## orthorhombic SrNi$_5$P$_2$ (Immm)
r²SCAN results
bandwidth of hyperbolic dispersion: 0.00 eV
mean ε2 over 800–2500 nm (interband only, no Drude term): 33

## rhombohedral SrSc$_2$MgAu$_4$ (R$\bar{3}$m)
r²SCAN results
bandwidth of hyperbolic dispersion: 0.00 eV
mean ε2 over 800–2500 nm (interband only, no Drude term): 46

## monoclinic PtAuGa$_2$ (C2/m)
r²SCAN results
bandwidth of hyperbolic dispersion: 0.10 eV
mean ε2 over 800–2500 nm (interband only, no Drude term): 17

## orthorhombic Mg$_3$InBi (Cmcm)
r2SCAN+rVV10 results
bandwidth of hyperbolic dispersion: 0.00 eV
mean ε2 over 800–2500 nm (interband only, no Drude term): 55

## MnNi3 (C2/m)
r²SCAN results
bandwidth of hyperbolic dispersion: 0.00 eV
mean ε2 over 800–2500 nm (interband only, no Drude term): 31

## hexagonal LaNiAl$_9$ (P6$_3$/mmc)
r²SCAN results
bandwidth of hyperbolic dispersion: 0.00 eV
mean ε2 over 800–2500 nm (interband only, no Drude term): 80

## orthorhombic Sr$_3$Ir (Cmcm)
r2SCAN+rVV10 results
bandwidth of hyperbolic dispersion: 0.00 eV
mean ε2 over 800–2500 nm (interband only, no Drude term): 21

## tetragonal LaNi$_2$GaGe (P4/nmm)
r²SCAN results
bandwidth of hyperbolic dispersion: 0.00 eV
mean ε2 over 800–2500 nm (interband only, no Drude term): 28

## orthorhombic Pd$_2$Bi (Cmcm)
r²SCAN results
bandwidth of hyperbolic dispersion: 0.00 eV
mean ε2 over 800–2500 nm (interband only, no Drude term): 38

## Sr2AuTe (Cmcm)
r2SCAN+rVV10 results
bandwidth of hyperbolic dispersion: 0.74 eV
mean ε2 over 800–2500 nm (interband only, no Drude term): 2.7

## monoclinic InSn (P2$_1$/m)
r²SCAN results
bandwidth of hyperbolic dispersion: 0.00 eV
mean ε2 over 800–2500 nm (interband only, no Drude term): 53

## orthorhombic Ca$_2$MgPd$_2$ (Immm)
r²SCAN results
bandwidth of hyperbolic dispersion: 0.00 eV
mean ε2 over 800–2500 nm (interband only, no Drude term): 25

## MgAu2In2 (Pmmn)
r²SCAN results
bandwidth of hyperbolic dispersion: 0.00 eV
mean ε2 over 800–2500 nm (interband only, no Drude term): 32

## orthorhombic LaAuZn$_2$Al (Imm2)
r²SCAN results
bandwidth of hyperbolic dispersion: 0.00 eV
mean ε2 over 800–2500 nm (interband only, no Drude term): 38

## Zr3RhGa3 (Cmcm)
r²SCAN results
bandwidth of hyperbolic dispersion: 0.00 eV
mean ε2 over 800–2500 nm (interband only, no Drude term): 36

## rhombohedral La$_2$Cu$_5$Al$_{12}$ (R$\bar{3}$m)
r²SCAN results
bandwidth of hyperbolic dispersion: 0.00 eV
mean ε2 over 800–2500 nm (interband only, no Drude term): 65

## orthorhombic LaRhCuAl$_5$ (Imm2)
r²SCAN results
bandwidth of hyperbolic dispersion: 0.00 eV
mean ε2 over 800–2500 nm (interband only, no Drude term): 34

## tetragonal MgRhAuIn (P4mm)
r²SCAN results
bandwidth of hyperbolic dispersion: 0.00 eV
mean ε2 over 800–2500 nm (interband only, no Drude term): 39

## tetragonal In$_{12}$Sn$_3$Bi (P4/mmm)
r²SCAN results
bandwidth of hyperbolic dispersion: 0.00 eV
mean ε2 over 800–2500 nm (interband only, no Drude term): 64

## hexagonal Mg$_2$Ga (P$\bar{6}$2c)
r²SCAN results
bandwidth of hyperbolic dispersion: 0.00 eV
mean ε2 over 800–2500 nm (interband only, no Drude term): 62

## tetragonal TiCuZn$_2$ (P4/mmm)
r²SCAN results
bandwidth of hyperbolic dispersion: 0.00 eV
mean ε2 over 800–2500 nm (interband only, no Drude term): 28

## tetragonal LaGa$_2$Al$_2$ (I4/mmm)
r²SCAN results
bandwidth of hyperbolic dispersion: 0.00 eV
mean ε2 over 800–2500 nm (interband only, no Drude term): 36

## LaPd4Ga2Al (R-3m)
r²SCAN results
bandwidth of hyperbolic dispersion: 0.00 eV
mean ε2 over 800–2500 nm (interband only, no Drude term): 35

## monoclinic Ca$_3$Ni$_2$Ga$_4$ (C2/m)
r²SCAN results
bandwidth of hyperbolic dispersion: 0.00 eV
mean ε2 over 800–2500 nm (interband only, no Drude term): 32